First-principles data

* MgO in #225, pair made of O-site N and Mg-site Li, charge 0, spin 1, about C2v symmetry, nucleus: Mg with 5 O at 2.00 to 2.09 Å and 1 N at 2.25 Å, 2.25 Å from the atom with the most spin: DD-PBE0 on HSE06 geometries (remark: the isotropic part lacks core polarization) isotropic part of the ²⁵Mg hyperfine tensor 0.52 MHz, ²⁵Mg axial hyperfine parameter b (A∥ = a + 2b) -0.83 MHz